Computed values

When the interstitially O-doped (101) twin boundary in MnP-type NiSi (areal solute density 0.99 atoms/nm²) is calculated with DFT (r2SCAN) (remark: not checked against measurements; a lower structure may exist), the segregation energy from the same sort of site in bulk NiSi (negative if bound) (most stable site) is -1.32 eV.